Calculated properties

Formula & Symmetry & Case & Theory & Computed energy gap [eV] & observed \\
\hline
TaSi & I4$_{1}$md, tetragonal & using the TaAs cell parameters & HSE12s & 0.00 & - \\
BeS & P4$_{2}$/mnm, tetragonal & under uniaxial strain of +0.5% in the [001] direction & HSE06 & 4.35 & unstrained BeS (F-43m): band gap = 5.5 eV \\
Fr2MoOBr5 & I4mm & on the lattice of Fr2MoOCl5 & HSE06 & 2.33 & - \\
AgIn2Sn & Cm & - & r²SCAN & 0.00 & - \\
Cu2HfP2 & P-3m1 & - & HSE12s & 0.00 & - \\
Ca2La4PdPt5 & I4/mmm & - & HISS & 0.00 & - \\
Be2SSe & P-4m2 & -1% biaxial strain in the (100) plane & r²SCAN & 2.92 & - \\
zinc-blende GaSb & - & +1.2% [001]/[110] shear strain & HISS & 1.10 & unstrained GaSb (sphalerite, F-43m): band gap = 0.72 eV \\
RhClIBr & C2, monoclinic & - & rVV10 & 0.87 & - \\
AgHS & Aem2, orthorhombic & +1.5% equibiaxial strain in (100) & evGW0@PBEsol & 3.28 & - \\
Ba2CdCu & R3m & - & HISS & 0.00 & - \\
NaLiS & F-43m, cubic & - & HSE06 & 4.17 & - \\
Hf$_{2}$TaSe$_{3}$Te$_{3}$ & P3m1, trigonal & -3% equibiaxial strain in (0001) & HSE06+D3(BJ) & 0.00 & - \\
V$_{2}$Sn & I4/mmm, tetragonal & -2% equibiaxial strain in (100) & r²SCAN+SOC & 0.00 & - \\
LiZn$_{2}$GaO$_{4}$ & I-42m, tetragonal & using the LiZn$_{2}$AlO$_{4}$ cell parameters & LDA & 2.00 & - \\
SrC$_{2}$N$_{2}$Se$_{2}$ & C2/c, monoclinic & - & LDA & 3.07 & - \\
PbCd$_{3}$Zn$_{2}$Se$_{6}$ & Cm, monoclinic & - & r²SCAN & 1.55 & - \\
MgCdZn2Se4 & P-42m & - & HSE06 & 2.37 & - \\
Li$_{2}$AlBSe$_{4}$ & I-4, tetragonal & - & rVV10+U & 2.54 & - \\
CdAl2GeSbAs3 & Cm & - & r²SCAN & 0.99 & - \\
NaGaGeSe$_{4}$ & I-4, tetragonal & - & B3LYP & 3.03 & - \\
Hf$_{2}$InC MAX phase & P6$_{3}$/mmc, hexagonal & P = 12 GPa & MS0 & 0.00 & Hf2InC (211 MAX phase, P63/mmc) at ambient pressure: band gap = 0 eV (a metal, no gap) \\
ZrO2 & P42/nmc & - & DD-RSH-CAM & 6.63 & band gap = 5.8 eV (tetragonal) \\
In2Ga2AsP2Sb & P2 & - & HSE06 & 0.60 & - \\